Calculated properties

Au2SeCl2 [P-1, No. 2] by r2SCAN+rVV10 → mean Bader atomic volume of gold 21.6 Å3, mean Bader atomic volume of selenium 20.5 Å3, mean Bader atomic volume of chlorine 26.0 Å3
SrYZn10 [Pmmm] by DFT (r2SCAN) → mean Bader atomic volume of strontium 18.6 Å3, mean Bader atomic volume of yttrium 16.8 Å3, mean Bader atomic volume of zinc 17.3 Å3
IrLuSr2O6 [P21/c, No. 14] by DFT (r2SCAN) → mean Bader atomic volume of strontium 16.3 Å3, mean Bader atomic volume of lutetium 11.2 Å3, mean Bader atomic volume of iridium 11.1 Å3, mean Bader atomic volume of oxygen 13.2 Å3
Cd2MgTl3F9 [P-3m1, No. 164] by DFT (r2SCAN) → mean Bader atomic volume of thallium 26.5 Å3, mean Bader atomic volume of magnesium 4.5 Å3, mean Bader atomic volume of cadmium 13.4 Å3, mean Bader atomic volume of fluorine 13.9 Å3
ZnCuRhMg [F-43m, No. 216] by DFT (r2SCAN) → mean Bader atomic volume of magnesium 5.1 Å3, mean Bader atomic volume of rhodium 21.6 Å3, mean Bader atomic volume of copper 15.2 Å3, mean Bader atomic volume of zinc 12.9 Å3
PtRhRu [Pmmn, No. 59] by DFT (r2SCAN) → mean Bader atomic volume of ruthenium 13.2 Å3, mean Bader atomic volume of rhodium 13.6 Å3, mean Bader atomic volume of platinum 15.7 Å3
AlTiLaGe2 [I-4m2, No. 119] by DFT (r2SCAN) → mean Bader atomic volume of lanthanum 22.7 Å3, mean Bader atomic volume of titanium 12.5 Å3, mean Bader atomic volume of aluminum 11.7 Å3, mean Bader atomic volume of germanium 27.3 Å3
InTl2KF6 [I4/m, No. 87] by DFT (r2SCAN) → mean Bader atomic volume of potassium 18.0 Å3, mean Bader atomic volume of thallium 30.3 Å3, mean Bader atomic volume of indium 11.0 Å3, mean Bader atomic volume of fluorine 15.8 Å3
MnMg3Se4 [Pmn21, No. 31] by r2SCAN+rVV10 → mean Bader atomic volume of magnesium 6.8 Å3, mean Bader atomic volume of manganese 15.4 Å3, mean Bader atomic volume of selenium 42.7 Å3
Ni3Cr2B6 [Amm2, No. 38] by DFT (r2SCAN) → mean Bader atomic volume of chromium 8.2 Å3, mean Bader atomic volume of nickel 9.0 Å3, mean Bader atomic volume of boron 7.2 Å3
PtCd2Na3O6 [C2/m, No. 12] by DFT (r2SCAN) → mean Bader atomic volume of sodium 8.0 Å3, mean Bader atomic volume of cadmium 14.6 Å3, mean Bader atomic volume of platinum 12.1 Å3, mean Bader atomic volume of oxygen 13.7 Å3
AlZn2Pd5 [I4/mmm, No. 139] by DFT (r2SCAN) → mean Bader atomic volume of palladium 16.8 Å3, mean Bader atomic volume of zinc 10.9 Å3, mean Bader atomic volume of aluminum 7.8 Å3
Cm2PoS2 [P-3m1, No. 164] by r2SCAN+rVV10 → mean Bader volume per curium atom 21.0 Å3, mean Bader atomic volume of polonium 44.0 Å3, mean Bader atomic volume of sulfur 27.9 Å3
NiUC2 [P4/nmm, No. 129] by DFT (r2SCAN) → mean Bader atomic volume of uranium 16.5 Å3, mean Bader atomic volume of nickel 9.8 Å3, mean Bader atomic volume of carbon 9.4 Å3
CoFe14Si [Cmmm, No. 65] by DFT (r2SCAN) → mean Bader atomic volume of iron 11.4 Å3, mean Bader atomic volume of cobalt 11.7 Å3, mean Bader atomic volume of silicon 13.8 Å3
SnIn8Ag2 [P-1, No. 2] by DFT (r2SCAN) → mean Bader atomic volume of silver 21.1 Å3, mean Bader atomic volume of indium 25.6 Å3, mean Bader atomic volume of tin 29.4 Å3